formula	system	theory	remark	result
clean m-HfO₂(001)	surface Hf atom (bonded to 6 O, and to Cl of the adsorbate; 0.6 Å below the adsorbate-free surface's top heavy atom) beside intact adsorbed MoO2Cl2, coverage 0.95 × 10¹⁴ cm⁻²	r2SCAN on r2SCAN+rVV10 geometries	the surface is metastable, as it has a lower form; partly dissociated, with a bond stretched by over 18%; at best metastable, as a reacted form is lower; a bond of the surface opens	Bader charge of Hf (ground state) 2.61 e; Bader charge of Hf (with the core hole, counting its charge) 2.73 e
c-Si	point defect Siᵢ, charge +1, spin 1/2, about C3v symmetry, nucleus: Si with 4 Si at 2.35 to 2.38 Å, 3.06 Å from the atom with the most spin, mean of 3 alike	DFT-HSE06	this charge is never the stable one	net spin on the atom (in its Voronoi cell) 0.021 electrons; net s spin on the atom (in its PAW sphere) 0.002 electrons; net p spin on the atom (in its PAW sphere) 0.003 electrons; net d spin on the atom (in its PAW sphere) 0.002 electrons
amorphous InGaZnO4	Zn atom (bonded to 5 O; to 6 O without the defect; 2.35 Å from the defect) at an O vacancy (charge +2; the missing O was bonded to 1 In, 2 Ga and 1 Zn; nearest metals In at 2.3 Å, Zn at 2.3 Å, Ga at 2.4 Å, Ga at 2.7 Å and Ga at 2.9 Å)	DFT-r2SCAN	not checked against measurements; a learned potential made the glass; includes a lasting rearrangement of the glass; without the cell's charged background, about 0.2 eV higher per unit of positive charge; with the core hole its sign may differ	initial-state Zn 1s binding-energy shift (relative to its element's mean in the defect-free film) -0.27 eV; initial-state Zn 1s binding-energy shift (relative to the same atom without the defect) -0.07 eV
a-SiCN:H with 39 at.% H (modeled as Si₃₆N₂₂C₂₈H₅₄)	reaction Si-H + HBr → Si-Br + H2 of one molecule with one Si-H bond, at one 1.5 Å bond picked for a low transition state, with the attacked Si bonded to 1 H, 2 N and 1 C, and the leaving H to 1 Si, in the product	r2SCAN+rVV10	the glass is a bond-switching model	Bader charge of the attacked Si 2.92 e; Bader charge of the molecule's Br -0.72 e
gas-phase TaFCl₃ fragmenting into TaCl₃ and atomic fluorine	-	ωB97M-V//ωB97X-D3(BJ)	not checked against measurements; a ground state's spin is unsure; spin-contaminated	bond dissociation energy at 0 K 5.80 eV
free-standing 1T-SnS₂ monolayer with C at the S site	-	r2SCAN+rVV10	a further charge may be stable	most stable charge with Fermi level in mid gap 1 e
gas-phase Ni(PF₃)₃ + SiH₄ → NiH(SiH₃)(PF₃)₃ oxidative addition transition state	S = 1 pathway	ωB97X-D3(BJ)	-	Si-H distance (breaking bond) 2.11 Å; Si-H Mayer bond order (breaking bond) 0.21; Ni-Si distance (forming bond) 2.28 Å; Ni-Si Mayer bond order (forming bond) 0.69; Ni-H distance (forming bond) 1.59 Å; Ni-H Mayer bond order (forming bond) 0.58
amorphous In-Ga-Zn-O (In:Ga:Zn = 2:3:1)	Ga atom (with a share of the trapped electrons; neighbours O at 1.87, 1.88 and 1.99 Å; nearest metal Ga at 2.65 Å; 2.61 Å from the defect) at an O vacancy holding one H (charge -1; as H on metal; the missing O was bonded to 1 In and 2 Ga; nearest metals Ga at 2.0 Å, In at 2.1 Å, Ga at 2.2 Å, Ga at 2.6 Å and Ga at 3.4 Å)	DFT-r2SCAN	a learned potential made the glass; it may ionize in a larger cell; metals trap two of the electrons, and in HSE06 such forms are almost never as stable as charge +1	gain of s electrons in the atom's sphere (relative to the same atom without the defect) 0.17